Ba2LaRuO6 (P-1), Na substituting for Ba, 1 in 6 by DFT (r2SCAN) (remark: not the ground state) => energy of substitution 4.36 eV
thortveitite-type indium disilicate, Si-site W, sublattice concentration 1/6 by DFT (LDA) (remark: doubtful: it includes the strain energy of another functional's geometry) => energy of substitution 5.33 eV
uranium diboride (P6/mmm, hexagonal), U-site Nb, sublattice concentration 1/12 by r2SCAN-L (remark: doubtful: it includes the strain energy of another functional's geometry) => energy of substitution 0.39 eV
GaBAs2 (P3m1, trigonal), Ga-site Zn, sublattice concentration 1/9 by DFT-PBEsol (remark: doubtful) => energy of substitution -0.04 eV